DFT results

[r2SCAN on HSE06 geometries] InGaZnO4 (IGZO) (P2/m), zinc-on-indium antisite, Ga and Zn ordered in rows, charge 0, spin 1/2, on the In site with 6 O at a mean 2.19 Å, about C2h symmetry, nucleus: Zn with 4 O at 1.97 to 2.00 Å, 2.0 Å from the atom with the most spin, mean of 4 alike (remark: the isotropic part lacks core polarization): isotropic ⁶⁷Zn hyperfine coupling a = -10.2 MHz, axial ⁶⁷Zn hyperfine coupling b (A∥ = a + 2b) = 2.12 MHz
[r2SCAN+rVV10] unsupported 4-cation-layer HfO2 (010) slab cleaved from the monoclinic P21/c phase, unpassivated (remark: not checked against measurements; it may have no barrier to the lower form; only metastable): effective coordination number in cation layer 1 (counted from the surface, mean of both faces) = 4.7, effective coordination number in cation layer 2 (counted from the surface, mean of both faces) = 6.4
[ωB97M-V//ωB97X-D3(BJ)] gaseous Al(OMe)3, name: trimethoxoaluminium (remark: not checked against measurements; the ion is at best metastable): adiabatic electron affinity = -0.03 eV, anion vertical detachment energy = 1.07 eV
[transition-state theory on rev-vdW-DF2//r2SCAN+rVV10] AlN(0001), with NH2 on three in four of the top Al atoms and NH3 on the rest, carrying the product of N-H* + Ru(EtCp)2 → N-Ru(EtCp)* + EtCpH, H2 adsorbed, 1.00 nm² surface unit cell (remark: not checked against measurements; the polar slab has an unscreened field; the precursor's own reaction is doubtful; the reference surface relaxed to a lower form): log10 of the rate constant of molecular desorption in s⁻¹ (150 °C) = 12.5, log10 of the rate constant of molecular desorption in s⁻¹ (250 °C) = 12.5, log10 of the rate constant of molecular desorption in s⁻¹ (350 °C) = 12.5, log10 of the rate constant of molecular desorption in s⁻¹ (450 °C) = 12.4
[r2SCAN + one-dimensional multiphonon theory with HSE06 coupling] Si (silicon), tellurium-vacancy complex (Te_Si–V_Si), overall spin moment 1 μB when the defect charge is -1, 0 μB when it is -2 (remark: it has rearranged away from the named sites; one vibration describes it poorly; depends on where the coupling is taken; such values missed their lab check badly, and real capture can be far faster): direct multiphonon capture cross-section at 300 K (electron capture at charge -1) = 3.8e-20 cm²
[transition-state theory on rev-vdW-DF2//r2SCAN+rVV10] bare Cu(111), reaction HfCp2Cl2 → Hf(C5H5)2Cl* + Cl* (HfCp2Cl2 = dichlorobis(cyclopentadienyl)hafnium) at a full inhibitor layer of acetic acid (bound by AcOH → C2H3O2* + ½ H2; 6.7 per nm²), less one molecule per cell,, 1.48 nm² cell, gas at 10 Pa (remark: not checked against measurements; the inhibitors move aside, over an unknown barrier; with estimated vibrations): log10 of the rate constant of the reaction from the adsorbed state in s⁻¹ (250 °C) = -3.6
[ωB97M-V/SMD//B3LYP-D4] second transition state of F⁻ attack on the HfO2 model cluster Hf(OH)3-OHf(OH)3 in aqueous solution (Hf–O cleavage pathway), no further explicit waters, etchant at 1 mol/L, a path on which the metal first binds the new group; at this point: H transfer: Hf-O Wiberg bond order (bond to the leaving group) = 0.55, intrinsic atomic orbital charge on the central Hf = 1.86 e, intrinsic atomic orbital charge on the leaving O = -0.89 e
[LC-ωPBE-D3(BJ)/SMD//B3LYP-D4] aqueous cleavage of the Si-O bond of Si(OH)-O at a corner of the cage Si4O6, whose other corners bear H (a cluster model of SiO2) by HF, microsolvated by 3 extra waters, 1 mol/L etchant, associative route (remark: this method missed its lab check; the change with temperature is unreliable): log10 of the Eyring rate per bond in s⁻¹ (80 °C, 1 mol/L of etchant) = 4.6
[dielectric-dependent range-separated hybrid r2SCAN] lateral O divacancy within one O sublayer of suspended monolayer SnO (remark: an unsure charge correction; such values missed their lab check): transition level above valence band (+2/+1) = 2.00 eV, transition level below conduction band (+2/+1) = 3.62 eV, transition level relative to the vacuum level (+2/+1) = -5.05 eV
[r2SCAN+rVV10] 3-atom Rh cluster on TiN(111), with a full layer of O in the places of the next N, and H on one O in three, before reaction with the surface (remark: this method missed its lab check; rests on an intact structure that is metastable against reacting with the surface; its magnetic state differs between methods; an idealized termination): energy of the heaped or upright form less the flat-lying form = -0.31 eV
[r2SCAN meta-GGA] amorphous In-Ga-Zn oxide (In:Ga:Zn = 4:1:1), O atom (bonded to 2 In and 2 Ga at 1.90 to 2.33 Å), defect-free, quenched sample 4 (remark: such values missed their lab check; a learned potential made the glass): quadrupole coupling C_Q of ¹⁷O = -2.36 MHz, field-gradient asymmetry η = 0.68
[transition-state theory on rev-vdW-DF2//r2SCAN+rVV10] clean Ru(0001) surface, tricarbonyl(1,3-cyclohexadiene)ruthenium adsorbed on a full inhibitor layer of bis(dimethylamino)dimethylsilane (bound by SiMe2(NMe2)2 → SiC6H17N2* + ½ H2; 1.9 per nm²), less one molecule per cell,, lateral cell area 1.57 nm², under 10 Pa of gas (remark: not checked against measurements; with estimated vibrations): log10 of the equilibrium fractional coverage by the intact molecule, ignoring reactions (250 °C) = 0.0